## LaC [C2/m]
r2SCAN+rVV10 results
ε_1 at 633 nm: -3.3
imaginary dielectric function ε_2(633 nm): 7.8

## L12 NbCo3 [Pm-3m]
DFT (r2SCAN) results
ε_1 at 633 nm: 12
imaginary dielectric function ε_2(633 nm): 54